| Compound | Case | Theory | Remark | Result |
|---|---|---|---|---|
| gaseous Ni(OH)(Me-amd) | name: (N,N'-dimethylacetamidinato)(hydroxo)nickel | B2GP-PLYP-D3(BJ)//ωB97X-D3(BJ) | not checked against measurements | VIE 7.88 eV |
| gaseous ZnMe2(NCMe) | name: (acetonitrile)dimethylzinc | r2SCAN-D4//ωB97X-D3(BJ) | not checked against measurements | VIE 8.20 eV; adiabatic IE 7.24 eV |
| gaseous Cl2O | name: dichlorine monoxide | B2GP-PLYP-D3(BJ)//ωB97X-D3(BJ) | not checked against measurements | VIE 10.87 eV; VEA 1.07 eV; EA_ad (anion greatly elongated) 2.53 eV; vertical detachment energy of the anion (strongly elongated geometry) 3.84 eV |
| gaseous SnH3Et | name: ethyltrihydridotin | CCSD(T)//ωB97X-D3(BJ) | not checked against measurements | VIE 10.05 eV; adiabatic ionisation potential (AIP) for forming the cation as weakly bound fragments 8.61 eV |
| gaseous NbO(NH2)3 | name: triamidooxoniobium | r2SCAN-D4//ωB97X-D3(BJ) | not checked against measurements; a structure keeps a stray imaginary mode | VIE 8.39 eV; adiabatic IE 8.46 eV; adiabatic EA -0.04 eV |
| gaseous ZrCp(NH2) | name: amido(cyclopentadienyl)zirconium | PBE0-D3(BJ)//ωB97X-D3(BJ) | not checked against measurements | VIE 5.76 eV; adiabatic IE 5.71 eV; VEA 0.30 eV |
| gaseous CH2I | name: iodomethyl radical | ωB97M-V//ωB97X-D3(BJ) | not checked against measurements | VIE 8.40 eV; VEA 0.49 eV; adiabatic EA 1.12 eV; vertical electron detachment energy of the anion 1.98 eV |
| gaseous TeO2Cl2 | name: dichlorodioxotellurium | ωB97M-V//ωB97X-D3(BJ) | not checked against measurements | VIE 11.71 eV; adiabatic IE 11.05 eV; VEA 2.25 eV; vertical electron detachment energy of the anion 5.37 eV |